Calculated properties

Crystal; System; Functional; Remark; Result
amorphous InGaZnO4 generated with a cooling rate of 3 K/ps; O atom (bonded to 2 In and 1 Zn at 2.00 to 2.20 Å), pristine structure from quench run 4; r²SCAN; "such values missed their lab check; a learned potential made the glass"; "¹⁷O quadrupole coupling C_Q (eQV_zz/h) 5.96 MHz; EFG asymmetry parameter η 0.23"
α-quartz O2Si; gallium substituting for silicon, M_tot = 2 μ_B at q = +1, M_tot = 1 μ_B at q = 0, metastable state at q = 0; DD-r²SCAN; such values missed their lab check; "vertical photoluminescence energy for electron capture at charge +1 7.02 eV; vertical electron photoionization energy of the defect in charge state 0 10.22 eV; classical (Franck-Condon) emission energy for radiative hole capture at charge 0 0.36 eV; vertical valence-band-to-defect transition energy, initial charge +1 3.56 eV"